Calculated properties

When Tb3ONSe2 (C2/m, #12) (at 300 K) is calculated with r2SCAN meta-GGA, the phonon frequency below which 50% of the heat is carried for a grain size of 100 nm is 70 1/cm and the phonon frequency below which 90% of the heat is carried for a grain size of 100 nm is 165 1/cm.

We ran r2SCAN+U with spin–orbit coupling on Ba2NiPtO6 (P-3m1, #164) (remark: The undoped crystal's own electrons and holes change the coefficient by 10 μV/K or more up to 10¹⁹ per cm³ at 900 K, and the second set's often at heavier doping and lower temperature too. Those values, of which some even have their sign reversed, hang on the gap, and on giving electrons and holes the same relaxation time. HSE06 gives these bands a gap of 2.47 eV; The holes are so heavy that they may hop rather than move in bands, which the calculation assumes) and found that its Seebeck coefficient along a at zero doping and T = 600 K is -809 μV/K, its Seebeck coefficient along a at zero doping and T = 900 K is -565 μV/K, its Seebeck coefficient along c at zero doping and T = 600 K is -834 μV/K and its Seebeck coefficient along c at zero doping and T = 900 K is -619 μV/K.

We ran r2SCAN with spin–orbit coupling on holes in AgIn5Se4S4 (P-42m) (remark: The undoped crystal's own electrons and holes change the coefficient by 10 μV/K or more up to 10¹⁸ per cm³ at 600 K and up to 10¹⁹ at 900 K, and the second set's often at heavier doping and lower temperature too. Those values, of which some even have their sign reversed, hang on the gap, and on giving electrons and holes the same relaxation time. r2SCAN usually makes a gap too narrow. HSE06 gives these bands a gap of 1.21 eV) and found that its Seebeck coefficient S at T = 900 K and doping concentration 1e+18 cm⁻³ is -129 μV/K, its Seebeck coefficient S at T = 900 K and doping concentration 1e+19 cm⁻³ is 458 μV/K, its Seebeck coefficient S at T = 900 K and doping concentration 1e+20 cm⁻³ is 354 μV/K and its Seebeck coefficient S at T = 900 K and doping concentration 1e+21 cm⁻³ is 155 μV/K.

When PdSnSe3 (C2/m, #12) (at 600 K) is calculated with r2SCAN+rVV10, the κL,a is 0.51 W/mK, the b-direction phonon thermal conductivity kph is 6.1 W/mK and the lattice thermal conductivity along [001] is 0.42 W/mK.

We ran r2SCAN with spin–orbit coupling on mobile holes (h⁺) in Sb3O4Cl (P2/c, #13) and found that its maximum PF/τ at 300 K is 12 ×10¹⁰ W/(m K² s), its maximum PF/τ at 600 K is 23 ×10¹⁰ W/(m K² s) and its maximum PF/τ at 900 K is 28 ×10¹⁰ W/(m K² s).

We ran r2SCAN with spin–orbit coupling on silver antimonate (Fd-3m, #227) (remark: The undoped crystal's own electrons and holes change the coefficient by 10 μV/K or more up to 10¹⁸ per cm³ at 600 K and up to 10¹⁹ at 900 K, and the second set's often at heavier doping and lower temperature too. Those values, of which some even have their sign reversed, hang on the gap, and on giving electrons and holes the same relaxation time. r2SCAN usually makes a gap too narrow. HSE06 gives these bands a gap of 2.00 eV; The holes are so heavy that they may hop rather than move in bands, which the calculation assumes) and found that its undoped electrical conductivity over relaxation time at 600 K is 0.0046 ×10¹⁸ per Ω m s and its undoped electrical conductivity over relaxation time at 900 K is 0.13 ×10¹⁸ per Ω m s.

When YTiSbO6 (P312, #149) is calculated with r2SCAN meta-GGA, the highest polar longitudinal optical phonon frequency is 731 1/cm.

When Ag6TaVS8 (P-4m2, #115) is calculated with r2SCAN with spin–orbit coupling (remark: The undoped crystal's own electrons and holes change the coefficient by 10 μV/K or more up to 10¹⁸ per cm³ at 900 K, and the second set's often at heavier doping and lower temperature too. Those values hang on the gap, and on giving electrons and holes the same relaxation time. r2SCAN usually makes a gap too narrow. HSE06 gives these bands a gap of 1.84 eV), the undoped electrical conductivity over relaxation time at 600 K is 0.0010 ×10¹⁸ per Ω m s and the undoped electrical conductivity over relaxation time at 900 K is 0.042 ×10¹⁸ per Ω m s.